Calculated properties

Sc3Ir2Cu (P4/mmm), (110) surface, 6.7 Å film / r²SCAN / average nearest-neighbor distance: 2.697 Å / film thickness t from the outermost nuclear positions: 4.722 Å / minimum interatomic distance: 2.621 Å
EuPdP(11-20) (P6<sub>3</sub>/mmc), 4.1 Å thick layer / PBEsol / average nearest-neighbor distance: 2.524 Å / film thickness t from the outermost nuclear positions: 2.104 Å / minimum interatomic distance: 2.298 Å
LaRu<sub>2</sub>Sb<sub>2</sub>, (101) slab, around 8 Å in thickness, indices relative to the ordered structure's axes, outermost Sb exchanged for Bi / PBEsol / average nearest-neighbor distance: 2.637 Å / thickness d from the bottommost to the topmost atom: 8.123 Å / nearest-neighbor distance between a substituted site and the rest of the film: 2.730 Å
CaLaPTe(11-20) (R3m), 10.8 Å thick layer / HSE06 / average nearest-neighbor distance: 2.915 Å / film thickness t from the outermost nuclear positions: 9.109 Å / minimum interatomic distance: 2.754 Å
Hf<sub>4</sub>In<sub>2</sub>BN(10-10) (P-3m1), 14.4 Å thick layer / r²SCAN / average nearest-neighbor distance: 2.454 Å / film thickness t from the outermost nuclear positions: 13.34 Å / minimum interatomic distance: 2.158 Å
Ti2TaBi (P4/mmm), (110) surface, 12.3 Å film / r²SCAN / average nearest-neighbor distance: 2.800 Å / film thickness t from the outermost nuclear positions: 10.85 Å / minimum interatomic distance: 2.665 Å
SrZnF<sub>4</sub>(001) (I4<sub>1</sub>/a), 8.7 Å thick layer / HSE06 / average nearest-neighbor distance: 2.011 Å / film thickness t from the outermost nuclear positions: 7.732 Å / minimum interatomic distance: 1.902 Å
LaCoZn(10-10) (P-62m), 6.1 Å thick layer / r²SCAN / average nearest-neighbor distance: 2.589 Å / film thickness t from the outermost nuclear positions: 4.952 Å / minimum interatomic distance: 2.512 Å
Cs<sub>2</sub>Cd<sub>2</sub>OSe<sub>2</sub>(010) (C2/m), 4.3 Å thick layer / HSE06 / average nearest-neighbor distance: 2.440 Å / film thickness t from the outermost nuclear positions: 4.211 Å / minimum interatomic distance: 2.085 Å
BaPtIn2 (Cmcm), (110) surface, 8.4 Å film / r²SCAN / average nearest-neighbor distance: 2.852 Å / film thickness t from the outermost nuclear positions: 6.447 Å / minimum interatomic distance: 2.717 Å
Ti<sub>6</sub>SnSb<sub>2</sub>(10-10) (P-62m), 12.4 Å thick layer / r²SCAN / average nearest-neighbor distance: 2.752 Å / film thickness t from the outermost nuclear positions: 10.60 Å / minimum interatomic distance: 2.654 Å
cadmium cyanamide (CdCN<sub>2</sub>) (R-3m), (11-20)-oriented surface, 15.9 Å thick layer / HSE06 / average nearest-neighbor distance: 1.497 Å / film thickness t from the outermost nuclear positions: 14.25 Å / minimum interatomic distance: 1.220 Å